Relaxed structures from a DFT study of Si2Cl6 adsorbed on Ni/Si-terminated NiSi(111) precovered with 0.6 iPr-dad per nm²

They can include metastable forms and reference structures, such as a clean host or a free molecule. Learned potentials proposed many of the starting structures, and made any amorphous part.

A slab (C8Cl6H16N2Ni56Si66), relaxed in rev-vdW-DF2 with the first 68 atoms held:
154
Lattice="12.7812 0 0 -2.3901 12.0786 0 0 0 27.5" pbc="T T F"
Si 12.391 1.375 6
Si 5.402 4.395 6
Si 11.195 7.415 6
Si 4.207 10.434 6
Ni 7.761 0.351 6.214
Ni 0.773 3.371 6.214
Ni 6.566 6.391 6.214
Ni -0.422 9.41 6.214
Si 2.795 2.331 6.349
Si 8.588 5.351 6.349
Si 1.6 8.37 6.349
Si 7.393 11.39 6.349
Si 8.068 2.721 6.425
Si 1.08 5.741 6.425
Si 6.873 8.76 6.425
Si -0.115 11.78 6.425
Ni 10.09 1.681 6.56
Ni 3.102 4.701 6.56
Ni 8.895 7.721 6.56
Ni 1.907 10.74 6.56
Si 5.46 0.657 6.774
Si 11.253 3.677 6.774
Si 4.265 6.697 6.774
Si 10.058 9.716 6.774
Ni 4.741 2.824 7.511
Ni 10.534 5.844 7.511
Ni 3.546 8.863 7.511
Ni 9.339 11.883 7.511
Ni 1.213 1.257 7.78
Ni 7.007 4.277 7.78
Ni 0.018 7.296 7.78
Ni 5.811 10.316 7.78
Si 7.483 0.404 8.517
Si 0.494 3.424 8.517
Si 6.288 6.443 8.517
Si -0.701 9.463 8.517
Ni 8.646 2.4 8.731
Ni 1.658 5.42 8.731
Ni 7.451 8.439 8.731
Ni 0.463 11.459 8.731
Si 10.668 1.36 8.866
Si 3.16 1.75 8.942
Si 3.68 4.379 8.866
Si 8.953 4.77 8.942
Si 9.473 7.399 8.866
Si 1.965 7.789 8.942
Si 2.485 10.419 8.866
Si 7.758 10.809 8.942
Ni 5.182 0.71 9.077
Ni 10.975 3.73 9.077
Ni 3.987 6.749 9.077
Ni 9.78 9.769 9.077
Si 6.345 2.706 9.291
Si -0.643 5.725 9.291
Si 5.15 8.745 9.291
Si -1.838 11.765 9.291
Ni -0.167 1.853 10.028
Ni 5.627 4.873 10.028
Ni -1.362 7.892 10.028
Ni 4.432 10.912 10.028
Ni 9.087 0.286 10.296
Ni 2.099 3.305 10.296
Ni 7.892 6.325 10.296
Ni 0.903 9.345 10.296
Si 8.368 2.453 11.033
Si 1.38 5.472 11.033
Si 7.173 8.492 11.033
Si 0.185 11.512 11.033
Ni 9.534 4.439 11.215
Ni 2.531 7.459 11.232
Ni 8.329 10.479 11.232
Ni 3.732 1.448 11.255
Si 5.739 0.365 11.413
Si 11.023 0.767 11.444
Si 11.537 3.392 11.412
Si 4.552 6.408 11.414
Si 10.336 9.407 11.418
Si 4.044 3.811 11.454
Si 9.835 6.787 11.488
Si 2.832 9.831 11.488
Ni 6.059 2.748 11.581
Ni -0.916 5.749 11.577
Ni 4.856 8.78 11.567
Ni -2.123 11.785 11.58
Si 1.453 1.7 11.731
Si 7.252 4.742 11.788
Si 0.245 7.777 11.779
Si 6.038 10.779 11.786
Ni 7.676 0.883 12.53
Ni -0.507 9.949 12.537
Ni 6.495 6.927 12.552
Ni 0.634 3.921 12.677
Ni 9.944 2.289 12.845
Ni 2.939 5.35 12.848
Ni 8.745 8.329 12.851
Ni 1.761 11.396 12.855
Si 9.239 4.358 13.611
Si 2.195 7.419 13.63
Si 7.982 10.366 13.632
Ni 11.488 0.391 13.662
Si 3.449 1.36 13.666
Ni 4.507 3.461 13.672
Ni 10.375 6.463 13.721
Ni 3.317 9.519 13.716
Ni 1.092 1.464 13.891
Si 6.461 2.35 13.949
Si 5.25 8.385 13.924
Si 11.916 2.654 13.993
Ni 6.845 4.623 13.97
Si -0.312 5.551 14.021
Si 4.903 5.849 13.976
Ni -0.13 7.766 13.97
Si 10.67 8.851 14.038
Ni 5.638 10.656 13.978
Si -1.81 11.303 13.985
Si 3.715 11.9 14.028
Si 9.281 0.48 14.198
Si 2.284 3.493 14.195
Si 8.133 6.502 14.224
Si 1.107 9.639 14.257
N 11.928 3.336 15.607
C -0.275 4.643 15.844
N 2.113 4.048 15.974
H 4.183 3.951 16.047
H 10.819 1.749 16.305
H 9.327 3.743 16.428
C 1.063 4.694 16.422
H -0.947 5.283 16.438
C 11.219 2.691 16.73
C 3.366 3.998 16.791
H 3.233 1.825 16.917
H 3.502 6.154 17.071
C 10.032 3.511 17.242
H 1.216 5.364 17.277
Cl 6.645 7.575 17.254
Cl 8.409 10.877 17.365
H 0.22 1.686 17.469
Cl 3.692 9.157 17.521
C 3.377 2.69 17.582
H 10.352 4.458 17.704
C 3.595 5.227 17.658
Cl 7.87 0.404 17.765
C 12.185 2.315 17.854
H 9.49 2.939 18.009
H 4.346 2.576 18.089
H 4.62 5.183 18.054
H 2.579 2.683 18.341
H -0.16 3.216 18.317
Si 5.543 8.908 18.36
H 2.913 5.279 18.521
Si 6.684 10.977 18.465
H 11.657 1.761 18.645
Cl 5.308 8.147 20.256
Cl 7.183 11.405 20.412

A slab (C8Cl6H16N2Ni56Si66), relaxed in rev-vdW-DF2 with the first 68 atoms held:
154
Lattice="12.7812 0 0 -2.3901 12.0786 0 0 0 27.5" pbc="T T F"
Si 12.391 1.375 6
Si 5.402 4.395 6
Si 11.195 7.415 6
Si 4.207 10.434 6
Ni 7.761 0.351 6.214
Ni 0.773 3.371 6.214
Ni 6.566 6.391 6.214
Ni -0.422 9.41 6.214
Si 2.795 2.331 6.349
Si 8.588 5.351 6.349
Si 1.6 8.37 6.349
Si 7.393 11.39 6.349
Si 8.068 2.721 6.425
Si 1.08 5.741 6.425
Si 6.873 8.76 6.425
Si -0.115 11.78 6.425
Ni 10.09 1.681 6.56
Ni 3.102 4.701 6.56
Ni 8.895 7.721 6.56
Ni 1.907 10.74 6.56
Si 5.46 0.657 6.774
Si 11.253 3.677 6.774
Si 4.265 6.697 6.774
Si 10.058 9.716 6.774
Ni 4.741 2.824 7.511
Ni 10.534 5.844 7.511
Ni 3.546 8.863 7.511
Ni 9.339 11.883 7.511
Ni 1.213 1.257 7.78
Ni 7.007 4.277 7.78
Ni 0.018 7.296 7.78
Ni 5.811 10.316 7.78
Si 7.483 0.404 8.517
Si 0.494 3.424 8.517
Si 6.288 6.443 8.517
Si -0.701 9.463 8.517
Ni 8.646 2.4 8.731
Ni 1.658 5.42 8.731
Ni 7.451 8.439 8.731
Ni 0.463 11.459 8.731
Si 10.668 1.36 8.866
Si 3.16 1.75 8.942
Si 3.68 4.379 8.866
Si 8.953 4.77 8.942
Si 9.473 7.399 8.866
Si 1.965 7.789 8.942
Si 2.485 10.419 8.866
Si 7.758 10.809 8.942
Ni 5.182 0.71 9.077
Ni 10.975 3.73 9.077
Ni 3.987 6.749 9.077
Ni 9.78 9.769 9.077
Si 6.345 2.706 9.291
Si -0.643 5.725 9.291
Si 5.15 8.745 9.291
Si -1.838 11.765 9.291
Ni -0.167 1.853 10.028
Ni 5.627 4.873 10.028
Ni -1.362 7.892 10.028
Ni 4.432 10.912 10.028
Ni 9.087 0.286 10.296
Ni 2.099 3.305 10.296
Ni 7.892 6.325 10.296
Ni 0.903 9.345 10.296
Si 8.368 2.453 11.033
Si 1.38 5.472 11.033
Si 7.173 8.492 11.033
Si 0.185 11.512 11.033
Ni 9.534 4.439 11.214
Ni 2.531 7.459 11.232
Ni 8.329 10.479 11.232
Ni 3.732 1.449 11.255
Si 5.739 0.365 11.413
Si 11.023 0.767 11.444
Si 11.537 3.392 11.412
Si 4.552 6.409 11.413
Si 10.336 9.408 11.418
Si 4.044 3.811 11.454
Si 9.835 6.787 11.488
Si 2.832 9.831 11.488
Ni 6.059 2.748 11.581
Ni -0.916 5.749 11.577
Ni 4.856 8.78 11.567
Ni -2.123 11.785 11.58
Si 1.453 1.7 11.732
Si 7.252 4.742 11.787
Si 0.245 7.777 11.779
Si 6.038 10.779 11.786
Ni 7.676 0.884 12.531
Ni -0.507 9.949 12.537
Ni 6.495 6.927 12.551
Ni 0.633 3.921 12.677
Ni 9.944 2.29 12.845
Ni 2.939 5.351 12.847
Ni 8.745 8.33 12.851
Ni 1.761 11.396 12.855
Si 9.239 4.36 13.61
Si 2.195 7.419 13.63
Si 7.983 10.367 13.632
Ni 11.488 0.393 13.663
Si 3.448 1.36 13.667
Ni 4.507 3.461 13.672
Ni 10.375 6.464 13.722
Ni 3.317 9.519 13.716
Ni 1.092 1.465 13.892
Si 6.461 2.35 13.949
Si 5.25 8.385 13.924
Si 11.916 2.655 13.994
Ni 6.845 4.623 13.969
Si -0.314 5.552 14.02
Si 4.903 5.849 13.974
Ni -0.13 7.767 13.97
Si 10.669 8.852 14.038
Ni 5.638 10.656 13.978
Si -1.809 11.304 13.985
Si 3.715 11.9 14.028
Si 9.282 0.48 14.197
Si 2.284 3.494 14.195
Si 8.132 6.503 14.225
Si 1.107 9.639 14.257
N 11.93 3.338 15.608
C -0.276 4.646 15.844
H 4.181 3.933 16.044
N 2.113 4.056 15.971
H 10.829 1.748 16.311
H 9.317 3.724 16.414
C 1.063 4.701 16.419
H -0.949 5.286 16.437
C 11.219 2.695 16.732
C 3.367 4.019 16.787
H 3.207 1.855 16.995
H 3.527 6.182 16.98
C 10.023 3.51 17.232
Cl 6.655 7.616 17.248
H 1.216 5.377 17.27
Cl 8.402 10.918 17.381
H 0.225 1.712 17.489
Cl 3.689 9.173 17.526
C 3.364 2.742 17.627
C 3.615 5.278 17.603
Cl 7.849 0.429 17.749
H 10.333 4.467 17.68
C 12.182 2.337 17.864
H 9.486 2.944 18.006
H 4.643 5.24 17.993
H 4.333 2.635 18.137
H -0.174 3.245 18.324
H 2.568 2.774 18.387
Si 5.543 8.937 18.36
H 2.941 5.372 18.469
Si 6.668 11.014 18.467
H 11.654 1.783 18.656
Cl 5.32 8.169 20.254
Cl 7.147 11.455 20.415

A slab (C8Cl6H16N2Ni56Si66), relaxed in rev-vdW-DF2 with the first 68 atoms held:
154
Lattice="12.7812 0 0 -2.3901 12.0786 0 0 0 27.5" pbc="T T F"
Si 12.391 1.375 6
Si 5.402 4.395 6
Si 11.195 7.415 6
Si 4.207 10.434 6
Ni 7.761 0.351 6.214
Ni 0.773 3.371 6.214
Ni 6.566 6.391 6.214
Ni -0.422 9.41 6.214
Si 2.795 2.331 6.349
Si 8.588 5.351 6.349
Si 1.6 8.37 6.349
Si 7.393 11.39 6.349
Si 8.068 2.721 6.425
Si 1.08 5.741 6.425
Si 6.873 8.76 6.425
Si -0.115 11.78 6.425
Ni 10.09 1.681 6.56
Ni 3.102 4.701 6.56
Ni 8.895 7.721 6.56
Ni 1.907 10.74 6.56
Si 5.46 0.657 6.774
Si 11.253 3.677 6.774
Si 4.265 6.697 6.774
Si 10.058 9.716 6.774
Ni 4.741 2.824 7.511
Ni 10.534 5.844 7.511
Ni 3.546 8.863 7.511
Ni 9.339 11.883 7.511
Ni 1.213 1.257 7.78
Ni 7.007 4.277 7.78
Ni 0.018 7.296 7.78
Ni 5.811 10.316 7.78
Si 7.483 0.404 8.517
Si 0.494 3.424 8.517
Si 6.288 6.443 8.517
Si -0.701 9.463 8.517
Ni 8.646 2.4 8.731
Ni 1.658 5.42 8.731
Ni 7.451 8.439 8.731
Ni 0.463 11.459 8.731
Si 10.668 1.36 8.866
Si 3.16 1.75 8.942
Si 3.68 4.379 8.866
Si 8.953 4.77 8.942
Si 9.473 7.399 8.866
Si 1.965 7.789 8.942
Si 2.485 10.419 8.866
Si 7.758 10.809 8.942
Ni 5.182 0.71 9.077
Ni 10.975 3.73 9.077
Ni 3.987 6.749 9.077
Ni 9.78 9.769 9.077
Si 6.345 2.706 9.291
Si -0.643 5.725 9.291
Si 5.15 8.745 9.291
Si -1.838 11.765 9.291
Ni -0.167 1.853 10.028
Ni 5.627 4.873 10.028
Ni -1.362 7.892 10.028
Ni 4.432 10.912 10.028
Ni 9.087 0.286 10.296
Ni 2.099 3.305 10.296
Ni 7.892 6.325 10.296
Ni 0.903 9.345 10.296
Si 8.368 2.453 11.033
Si 1.38 5.472 11.033
Si 7.173 8.492 11.033
Si 0.185 11.512 11.033
Ni 3.726 1.42 11.232
Ni 9.525 4.439 11.232
Ni 8.339 10.479 11.216
Ni 2.536 7.489 11.258
Si 5.747 0.371 11.411
Si 11.53 3.367 11.419
Si 4.543 6.405 11.412
Si 9.828 6.806 11.442
Si 10.343 9.433 11.412
Si 11.03 0.749 11.487
Si 4.027 3.791 11.488
Si 2.849 9.85 11.454
Ni 6.051 2.741 11.568
Ni -0.928 5.745 11.579
Ni 4.864 8.787 11.582
Ni -2.111 11.789 11.577
Si 0.256 7.74 11.735
Si 1.44 1.737 11.78
Si 7.234 4.74 11.786
Si 6.058 10.78 11.787
Ni 7.691 0.888 12.547
Ni 0.688 3.908 12.536
Ni 6.482 6.922 12.532
Ni -0.561 9.961 12.679
Ni 8.748 8.324 12.844
Ni 1.748 11.391 12.846
Ni 9.94 2.289 12.851
Ni 2.954 5.356 12.856
Si 3.388 1.377 13.629
Si 9.175 4.326 13.631
Si 8.045 10.393 13.613
Ni 11.564 0.422 13.723
Ni 4.509 3.477 13.716
Ni 10.292 6.426 13.658
Si 2.257 7.403 13.674
Ni 3.312 9.501 13.673
Si 6.442 2.344 13.93
Ni -0.097 7.503 13.897
Si 5.265 8.389 13.949
Ni 1.062 1.719 13.971
Si 11.865 2.811 14.038
Ni 6.832 4.615 13.976
Si -0.614 5.263 13.985
Si 4.909 5.859 14.018
Si 10.723 8.686 13.984
Ni 5.651 10.661 13.97
Si -1.526 11.58 14.025
Si 3.714 11.89 13.969
Si 9.324 0.461 14.218
Si 8.086 6.517 14.21
Si 1.09 9.543 14.203
Si 2.298 3.594 14.255
N 10.756 9.34 15.608
C -1.489 10.661 15.852
H 2.986 10.047 16.028
N 0.916 10.136 15.97
H 9.742 7.691 16.3
H 8.127 9.579 16.404
C -0.149 10.76 16.415
H -2.179 11.285 16.443
C 10.08 8.655 16.729
H 4.69 0.269 16.828
C 2.179 10.17 16.774
H 2.058 8.022 17.118
Cl 8.064 1.8 17.245
C 8.838 9.399 17.226
H -0.006 11.46 17.248
Cl 9.623 4.755 17.334
Cl 4.696 3.555 17.527
H -0.862 7.772 17.481
C 2.417 11.485 17.504
Cl 6.213 6.538 17.699
C 2.207 8.95 17.693
H 9.092 10.369 17.683
C 11.057 8.34 17.86
H 3.452 11.492 17.877
H 8.329 8.798 17.994
H 3.183 8.889 18.196
Si 8.253 3.562 18.28
H -1.356 9.265 18.335
H 1.756 11.619 18.375
Si 6.149 4.641 18.476
H 1.419 9.015 18.459
H 10.558 7.743 18.639
Cl 8.954 3.137 20.164
Cl 5.667 4.781 20.468

A slab (C8Cl6H16N2Ni56Si66), relaxed in rev-vdW-DF2 with the first 68 atoms held:
154
Lattice="12.7812 0 0 -2.3901 12.0786 0 0 0 27.5" pbc="T T F"
Si 12.391 1.375 6
Si 5.402 4.395 6
Si 11.195 7.415 6
Si 4.207 10.434 6
Ni 7.761 0.351 6.214
Ni 0.773 3.371 6.214
Ni 6.566 6.391 6.214
Ni -0.422 9.41 6.214
Si 2.795 2.331 6.349
Si 8.588 5.351 6.349
Si 1.6 8.37 6.349
Si 7.393 11.39 6.349
Si 8.068 2.721 6.425
Si 1.08 5.741 6.425
Si 6.873 8.76 6.425
Si -0.115 11.78 6.425
Ni 10.09 1.681 6.56
Ni 3.102 4.701 6.56
Ni 8.895 7.721 6.56
Ni 1.907 10.74 6.56
Si 5.46 0.657 6.774
Si 11.253 3.677 6.774
Si 4.265 6.697 6.774
Si 10.058 9.716 6.774
Ni 4.741 2.824 7.511
Ni 10.534 5.844 7.511
Ni 3.546 8.863 7.511
Ni 9.339 11.883 7.511
Ni 1.213 1.257 7.78
Ni 7.007 4.277 7.78
Ni 0.018 7.296 7.78
Ni 5.811 10.316 7.78
Si 7.483 0.404 8.517
Si 0.494 3.424 8.517
Si 6.288 6.443 8.517
Si -0.701 9.463 8.517
Ni 8.646 2.4 8.731
Ni 1.658 5.42 8.731
Ni 7.451 8.439 8.731
Ni 0.463 11.459 8.731
Si 10.668 1.36 8.866
Si 3.16 1.75 8.942
Si 3.68 4.379 8.866
Si 8.953 4.77 8.942
Si 9.473 7.399 8.866
Si 1.965 7.789 8.942
Si 2.485 10.419 8.866
Si 7.758 10.809 8.942
Ni 5.182 0.71 9.077
Ni 10.975 3.73 9.077
Ni 3.987 6.749 9.077
Ni 9.78 9.769 9.077
Si 6.345 2.706 9.291
Si -0.643 5.725 9.291
Si 5.15 8.745 9.291
Si -1.838 11.765 9.291
Ni -0.167 1.853 10.028
Ni 5.627 4.873 10.028
Ni -1.362 7.892 10.028
Ni 4.432 10.912 10.028
Ni 9.087 0.286 10.296
Ni 2.099 3.305 10.296
Ni 7.892 6.325 10.296
Ni 0.903 9.345 10.296
Si 8.368 2.453 11.033
Si 1.38 5.472 11.033
Si 7.173 8.492 11.033
Si 0.185 11.512 11.033
Ni 3.727 1.422 11.232
Ni 9.522 4.44 11.236
Ni 8.34 10.477 11.214
Ni 2.534 7.49 11.261
Si 5.748 0.372 11.404
Si 11.527 3.365 11.417
Si 4.545 6.408 11.413
Si 9.825 6.809 11.44
Si 10.345 9.434 11.411
Si 11.027 0.747 11.49
Si 4.032 3.795 11.481
Si 2.849 9.848 11.456
Ni 6.053 2.74 11.569
Ni -0.931 5.745 11.573
Ni 4.865 8.789 11.584
Ni -2.113 11.789 11.576
Si 0.255 7.743 11.741
Si 1.442 1.733 11.774
Si 7.23 4.742 11.794
Si 6.061 10.78 11.787
Ni 7.697 0.882 12.534
Ni 0.683 3.911 12.536
Ni 6.483 6.922 12.534
Ni -0.561 9.963 12.688
Ni 8.746 8.325 12.845
Ni 1.752 11.388 12.841
Ni 9.934 2.289 12.851
Ni 2.958 5.36 12.852
Si 3.386 1.36 13.631
Si 9.175 4.329 13.636
Si 8.047 10.404 13.61
Ni 11.552 0.429 13.728
Ni 4.519 3.466 13.705
Ni 10.287 6.425 13.654
Si 2.255 7.409 13.678
Ni 3.311 9.503 13.682
Si 6.456 2.335 13.935
Ni -0.093 7.516 13.908
Ni 1.055 1.709 13.964
Si 11.861 2.814 14.027
Ni 6.835 4.613 13.99
Si -0.618 5.272 13.972
Si 4.911 5.858 14.028
Si 5.262 8.384 13.954
Si 10.719 8.682 13.98
Ni 5.657 10.656 13.969
Si -1.559 11.569 14.028
Si 3.726 11.889 13.951
Si 9.308 0.471 14.25
Si 2.313 3.57 14.198
Si 8.081 6.523 14.228
Si 1.094 9.566 14.229
N 10.784 9.299 15.616
C -1.522 10.641 15.86
N 0.903 10.219 15.976
H 2.975 10.176 16.059
H 9.882 7.594 16.327
H 8.145 9.383 16.373
C -0.189 10.81 16.408
H 10.542 11.237 16.445
H 4.567 0.481 16.529
C 10.144 8.587 16.741
C 2.161 10.39 16.775
Cl 1.492 5.556 17.029
C 8.849 9.255 17.209
H -0.073 11.548 17.21
C 2.358 11.805 17.31
H 2.1 8.319 17.445
Cl 4.221 3.663 17.541
H -0.744 7.858 17.529
Cl 0.296 1.802 17.624
H 3.401 11.911 17.643
H 9.034 10.244 17.66
C -1.652 8.364 17.889
C 2.206 9.327 17.869
H 8.362 8.63 17.973
H 1.714 12.027 18.175
Si 2.556 4.468 18.409
H -1.36 9.321 18.355
H 3.171 9.379 18.394
H 1.4 9.483 18.604
H 10.666 7.743 18.67
Si 1.169 2.759 19.212
Cl 3.11 5.696 19.957
Cl 2.279 1.405 20.29
Cl -0.282 3.563 20.414
